Simulation summary

Fe2O2(OH) (space group P1) by r2SCAN+U+rVV10 -> maximum magnetic moment on an individual atom 3.99 μ_B, magnetisation μ_0M 0.00 T, ferromagnetic stabilization energy relative to the lowest competing magnetic order -101 meV per magnetic atom
titanium technetium oxide Ti7Tc3O20 (space group I41md) by r2SCAN+U (remark: the magnetic order is undecided) -> maximum magnetic moment on an individual atom 1.62 μ_B, magnetisation μ_0M 0.00 T
intermetallic MgTa2Mn (space group P4/nmm) by r²SCAN (remark: the magnetic order is undecided) -> maximum magnetic moment on an individual atom 3.29 μ_B, magnetisation μ_0M 0.04 T, absolute DOS spin polarization at E_F 2 %, ferromagnetic stabilization energy relative to the lowest competing magnetic order 0.0 meV per magnetic atom
NiPd2 (space group P-3m1) by r2SCAN+rVV10 -> maximum magnetic moment on an individual atom 1.15 μ_B, magnetisation μ_0M 0.00 T, absolute DOS spin polarization at E_F 0.00 %, ferromagnetic stabilization energy relative to the lowest competing magnetic order -18.6 meV per magnetic atom